Formula  Space group  Functional  Result
ZnAlBS4  I-4  at 0 K, r²SCAN  largest clamped Pockels coefficient r 1.67 pm/V; largest clamped n³r 19.6 pm/V; largest clamped n³r over the permittivity along the field 2.49 pm/V
orthorhombic Mg3MoN4  Pmn21  at 0 K, r²SCAN+rVV10  largest clamped Pockels coefficient r 1.05 pm/V; largest clamped n³r 11.7 pm/V; clamped n³r over the permittivity along the field in the best direction 1.18 pm/V
hexagonal Ga2S3  P61  at 0 K, r²SCAN  largest clamped Pockels coefficient r 4.13 pm/V; largest clamped n³r over the permittivity along the field 4.96 pm/V; clamped n³r in the best direction 54.1 pm/V
wurtzite BeO  -  at 0 K, r²SCAN  largest clamped Pockels coefficient r 1.38 pm/V; largest clamped n³r over the permittivity along the field 0.95 pm/V; clamped n³r in the best direction 7.13 pm/V
åkermanite (Ca2MgSi2O7)  -  at 0 K, r²SCAN  largest clamped Pockels coefficient r 0.06 pm/V; largest clamped n³r over the permittivity along the field 0.02 pm/V; clamped n³r in the best direction 0.272 pm/V
tetragonal AgMgGaTe3  I-42d  at 0 K, r²SCAN  largest clamped Pockels coefficient r 5.69 pm/V; clamped n³r in the best direction 120.72 pm/V; largest clamped n³r over the permittivity along the field 12.15 pm/V
tetragonal CuGaSnSe4  I-4  at 0 K, r²SCAN  largest clamped Pockels coefficient r 7.08 pm/V; largest clamped n³r over the permittivity along the field 16.96 pm/V; clamped n³r in the best direction 192.8 pm/V
tetragonal MgBeTe2  I-42d  at 0 K, r²SCAN  largest clamped Pockels coefficient r 0.67 pm/V; largest clamped n³r over the permittivity along the field 1.20 pm/V; clamped n³r in the best direction 9.78 pm/V
urea (CH4ON2)  P-421m  at 0 K, r²SCAN+rVV10  largest clamped Pockels coefficient r 0.43 pm/V; largest clamped n³r 1.5 pm/V; clamped n³r over the permittivity along the field in the best direction 0.46 pm/V
tetragonal BiAlTeCl4  I-4  at 0 K, r²SCAN+rVV10  largest clamped Pockels coefficient r 4.60 pm/V; largest clamped n³r 36.3 pm/V; clamped n³r over the permittivity along the field in the best direction 4.034 pm/V
monoclinic Ho4CdS7  Cm  at 0 K, r²SCAN  largest clamped Pockels coefficient r 1.83 pm/V; largest clamped n³r over the permittivity along the field 1.47 pm/V; clamped n³r in the best direction 30.5 pm/V
monoclinic SrMg3GeN4  Cm  at 0 K, r²SCAN  largest clamped Pockels coefficient r 4.80 pm/V; clamped n³r over the permittivity along the field in the best direction 3.78 pm/V; largest clamped n³r 56.2 pm/V